Computed values

compound, space group, system, method, remark, surface energy per unit area [J m-2]
SrPdNiZn intermetallic, "R3m, #160", "(11-20)-oriented surface, 8.5 Å thick layer", MACE-MPA-0 (machine-learned potential), -, 0.92
(110)-oriented CdSbO2Cl surface, "P21/m, #11", 9.9 Å thick layer, DFT-r2SCAN, -, 0.43
BaCaZnP2, Cmc21, "(100) surface, 4.2 Å film", optPBE-vdW, doubtful: it includes the strain energy of another functional's geometry, 0.82
BaFeTeO6, P312, "(11-20) surface, 7.6 Å film", r2SCAN+rVV10, doubtful: it includes the strain energy of another functional's geometry, 0.95
(110)-oriented CrTiCN surface, "P4mm, #99", 10.4 Å thick layer, DFT-HSE06, doubtful: it includes the strain energy of another functional's geometry, 1.74
Ta3WMo2 intermetallic, "P4/mmm, #123", "(101)-oriented surface, 6.1 Å thick layer", DFT-PBEsol, -, 3.52
TiNi2CuAl2 intermetallic, "Amm2, #38", "(010)-oriented surface, 8.5 Å thick layer", DFT (LDA), doubtful: it includes the strain energy of another functional's geometry, 1.82
CaZnOS, P63mc, "(11-20) surface, 9.3 Å film", DFT-r2SCAN, -, 0.83
(010)-oriented Ba6NO3F2 surface, "C2/m, #12", 17.6 Å thick layer, DFT-HSE06, doubtful: it includes the strain energy of another functional's geometry, 0.32
Sc6ZnAl5 intermetallic, "Cmmm, #65", "(010)-oriented surface, 21.2 Å thick layer", MACE-MPA-0 (machine-learned potential), -, 1.30
Cu11Al intermetallic, "P-62m, #189", "(10-10)-oriented surface, 11.4 Å thick layer", EAM (force field), -, 1.46
ytterbium copper arsenide YbCuAs2, "P4/nmm, #129", "(100)-oriented surface, 7.8 Å thick layer", r2SCAN+SOC, doubtful: it includes the strain energy of another functional's geometry, 0.97
MnRhCoSi, F-43m, "(110) surface, 6.1 Å film", MACE-MPA-0 (machine-learned potential), -, 1.77
ScPt2Zn, I-4m2, "(100) surface, 3.8 Å film", DFT-r2SCAN, -, 1.46
(100)-oriented HgGeSe surface, "Pmn21, #31", 9.7 Å thick layer, DFT-r2SCAN, -, 0.20
Pt6Pd5Ga, Immm, "(001) surface, 17.5 Å film", DFT-PBEsol, -, 2.06